Computed values

trigonal TiRuCN (space group P3m1, trigonal), at the lattice parameters of TiNbCN by DFT (PBEsol) → DOS within ~0.2 eV of E_F 0.474 states/eV per atom, average electron speed at the Fermi level 3.278 10⁵ m/s, free-carrier plasma energy averaged over all directions 3.796 eV, in-plane Drude plasma frequency 4.540 eV, unscreened plasma frequency along c 1.415 eV, ρ × λ (directional average) 14.02 10⁻¹⁶ Ω m²
ε-TiH2 (space group I4/mmm, tetragonal), under +1.12% shear between [001] and [110] by DFT (r2SCAN) → DOS within ~0.2 eV of E_F 0.321 states/eV per atom, average electron speed at the Fermi level 2.835 10⁵ m/s, free-carrier plasma energy averaged over all directions 3.200 eV, ρ × λ (directional average) 16.65 10⁻¹⁶ Ω m², E(ε) − E(0) 0.046 meV/atom, shear stress 0.185 GPa
WC-type WN by DFT (PBEsol) → DOS within ~0.2 eV of E_F 0.500 states/eV per atom, average electron speed at the Fermi level 7.217 10⁵ m/s, free-carrier plasma energy averaged over all directions 8.533 eV, in-plane Drude plasma frequency 8.298 eV, unscreened plasma frequency along c 8.983 eV, ρ × λ (directional average) 5.192 10⁻¹⁶ Ω m²
hexagonal NbB2 by DFT (PBEsol) → DOS within ~0.2 eV of E_F 0.339 states/eV per atom, average electron speed at the Fermi level 8.239 10⁵ m/s, free-carrier plasma energy averaged over all directions 8.506 eV, in-plane Drude plasma frequency 8.393 eV, unscreened plasma frequency along c 8.727 eV, ρ × λ (directional average) 6.023 10⁻¹⁶ Ω m²
rhombohedral AuGaO2 (space group R-3m, rhombohedral) by DFT (PBEsol) → DOS within ~0.2 eV of E_F 0.086 states/eV per atom
trigonal ordered In0.5Ga0.5Sb0.5P1.5 (space group P3m1, trigonal), at the lattice parameters of InGaAlP3 by rev-vdW-DF2 → DOS within ~0.2 eV of E_F 0.520 states/eV per atom
H-phase Ti2AlC, +1% (0001) biaxial strain by DFT (PBEsol) → DOS within ~0.2 eV of E_F 0.331 states/eV per atom, E(ε) − E(0) 2.960 meV/atom, average in-plane stress (tensile positive) 3.440 GPa
tetragonal VMoC (space group I-4m2, tetragonal) by DFT (r2SCAN) → DOS within ~0.2 eV of E_F 0.700 states/eV per atom, Voigt–Reuss–Hill shear modulus 117.7 GPa, VRH-averaged elastic modulus E 299.4 GPa, second-order elastic constant C11 537.8 GPa, second-order elastic constant C12 123.0 GPa, second-order elastic constant C13 139.6 GPa
diamond-cubic Ge (space group Fd-3m) by DFT (PBEsol) → DOS within ~0.2 eV of E_F 0.018 states/eV per atom, Voigt–Reuss–Hill shear modulus 48.07 GPa, VRH-averaged elastic modulus E 116.7 GPa, second-order elastic constant C11 115.2 GPa, second-order elastic constant C12 44.24 GPa, second-order elastic constant C44 58.94 GPa [measured: shear modulus 53 GPa, Young's modulus 128 GPa, C11 129 GPa (single crystal, 300 K), C12 48.3 GPa (single crystal, 298 K, adiabatic), C44 67 GPa (diamond, single crystal)]
cubic Mo3TiN4 (space group Pm-3m, cubic) by vdW-DF-cx (remark: doubtful) → DOS within ~0.2 eV of E_F 0.730 states/eV per atom
tetragonal TaW2 (space group I4/mmm, tetragonal) by LDA+SOC → DOS within ~0.2 eV of E_F 0.407 states/eV per atom, average electron speed at the Fermi level 7.788 10⁵ m/s
orthorhombic Mo2IrCu (space group Pmm2, orthorhombic) by r²SCAN+D3(BJ)-ATM → DOS within ~0.2 eV of E_F 0.658 states/eV per atom, average electron speed at the Fermi level 4.144 10⁵ m/s
B2 RuTi (space group Pm-3m) by PW91 → DOS within ~0.2 eV of E_F 0.275 states/eV per atom, average electron speed at the Fermi level 6.569 10⁵ m/s, Voigt–Reuss–Hill shear modulus 106.0 GPa, VRH-averaged elastic modulus E 273.6 GPa, second-order elastic constant C11 416.9 GPa, second-order elastic constant C12 117.7 GPa
cubic V (space group Im-3m, cubic), -0.75% (110) biaxial strain by optB88-vdW → DOS within ~0.2 eV of E_F 1.817 states/eV per atom, average electron speed at the Fermi level 3.923 10⁵ m/s, E(ε) − E(0) 0.482 meV/atom, average in-plane stress (tensile positive) -0.933 GPa
hexagonal WC (space group P-6m2) by DFT (PBE) → DOS within ~0.2 eV of E_F 0.145 states/eV per atom
CrB-type NiB, -2.4% (100) biaxial strain by DFT (r2SCAN) → DOS within ~0.2 eV of E_F 0.278 states/eV per atom, average electron speed at the Fermi level 4.625 10⁵ m/s, free-carrier plasma energy averaged over all directions 4.921 eV, ρ × λ (directional average) 11.38 10⁻¹⁶ Ω m², E(ε) − E(0) 13.28 meV/atom, average in-plane stress (tensile positive) -11.80 GPa